DFT results

MoSi2 (moly disilicide) (#139), F trapped at a vacancy of Si, 1 Mo and 4 Si around the fluorine atom by r²SCAN → shortest F-Mo distance 2.14 Å, shortest F-Si distance 2.49 Å, distance of F from the nearest ideal Si site (a vacated one) 0.51 Å